Simulation summary

Compound & Symmetry & System & Theory & Remark & Fermi velocity averaged over the Fermi surface [×10⁵ m/s] \\
\hline
Pt5InAs & P4/mmm & r2SCAN structure & LAK & - & 7.91 \\
Al9Sr5 & R-3m & r2SCAN structure & DFT-r2SCAN & - & 5.24 \\
AgZr2 & I4/mmm & r2SCAN structure & r2SCAN + spin-orbit coupling & - & 5.16 \\
CaCd2 & Imma & r2SCAN structure, axes a < b < c & r2SCAN + spin-orbit coupling & - & 6.89 \\
CaRhSn2 & Cmcm & r2SCAN structure, axes a < c < b & DFT-r2SCAN & - & 6.83 \\
BaIn & Cmcm & r2SCAN structure, axes c < a < b & DFT-PBEsol & - & 4.72 \\
CaSn3 & Pm-3m & r2SCAN structure & DFT-HSE06 & the lattice has imaginary phonons at 295 K in one or more functionals & 11.3 \\
Hg3Zr & Pm-3m & r2SCAN structure & r2SCAN + spin-orbit coupling & the lattice has imaginary phonons at 295 K in one or more functionals & 4.78 \\
BaGe3Rh & I4mm & r2SCAN structure & DFT-r2SCAN & - & 6.45 \\
YPtSn & Pnma & r2SCAN structure, axes b < a < c & DFT-HSE06 & - & 6.74 \\
Ge3Lu5 & P6_3/mcm & r2SCAN structure & r2SCAN + spin-orbit coupling & - & 3.06 \\
B19 MoRh & Pmma & r2SCAN structure, axes b < a < c & DFT-r2SCAN & the lattice has imaginary phonons at 295 K in one or more functionals & 6.36 \\